Calculated properties

Formula; Symmetry; Method; Remark; Pugh's ductility index (B/G); P-wave velocity V_P [km/s]; Transverse sound velocity [km/s]; Average elastic wave velocity v_m [km/s]; T_D [K]; Minimum lattice thermal conductivity κ_min [W/m·K]
CoB4O7; Cmcm, orthorhombic; r2SCAN+U; -; 1.73; 10.3; 5.88; 6.54; 991; 3.2
Sc4HfZr3; Pmn2_1, orthorhombic; r2SCAN meta-GGA; metallic, and in good metals electrons carry most of the heat; 1.94; 4.79; 2.65; 2.95; 305; 0.68
BaAs2O6; P-31m; r2SCAN meta-GGA; -; 2.04; 6.16; 3.35; 3.74; 467; 1.3
Ti6FeNi; I4/mmm; r2SCAN meta-GGA; metallic, and in good metals electrons carry most of the heat; 2.03; 6.18; 3.37; 3.76; 452; 1.2
CdVO3; Pnma, orthorhombic; r2SCAN+U; -; 2.76; 5.18; 2.56; 2.87; 360; 1.0
V4Ru5Zn; P4/mmm; r2SCAN meta-GGA; metallic, and in good metals electrons carry most of the heat; 2.22; 6.37; 3.38; 3.78; 474; 1.3
K2Ga3; I4/mmm, tetragonal; r2SCAN meta-GGA; -; 1.31; 3.92; 2.41; 2.66; 263; 0.54
Ba6Pt2Zn; P-31m; r2SCAN meta-GGA; metallic, and in good metals electrons carry most of the heat; 2.10; 2.41; 1.30; 1.45; 120; 0.21
SrAgAlF6; P-31c, trigonal; r2SCAN meta-GGA; -; 2.88; 4.66; 2.27; 2.55; 310; 0.85
Y3IrIn5; P-62m, hexagonal; r2SCAN meta-GGA; metallic, and in good metals electrons carry most of the heat; 1.64; 4.21; 2.44; 2.71; 280; 0.61
V10Ge6N; P-31m, trigonal; r2SCAN meta-GGA; metallic, and in good metals electrons carry most of the heat; 1.11; 6.14; 3.93; 4.32; 543; 1.4
LaTaON2; Pmc2_1, orthorhombic; r2SCAN meta-GGA; -; 1.79; 5.87; 3.32; 3.70; 464; 1.2
CaTiIr2Ga; I-4m2, tetragonal; r2SCAN meta-GGA; metallic, and in good metals electrons carry most of the heat; 3.82; 4.36; 1.92; 2.17; 244; 0.65
ScPd2ZnAl2; P-3m1, trigonal; r2SCAN meta-GGA; metallic, and in good metals electrons carry most of the heat; 2.93; 5.12; 2.48; 2.79; 330; 0.89
VGe2; P6_222, hexagonal; r2SCAN meta-GGA; metallic, and in good metals electrons carry most of the heat; 1.27; 6.28; 3.89; 4.29; 525; 1.3
CoPt6In; P4/mmm, tetragonal; r2SCAN meta-GGA; metallic, and in good metals electrons carry most of the heat; 3.23; 4.22; 1.97; 2.22; 266; 0.74